Cu at the Σ9 symmetric tilt GB in bcc Mo with boundary plane (221) and tilt axis [11̄0], substituting for Mo, 3.36 solute atoms per nm² by r2SCAN -> min. Cu-Mo interatomic distance, d_min 2.40 Å, Q_Bader of solute Cu -0.63 e, expansion normal to the boundary relative to the clean boundary -0.16 Å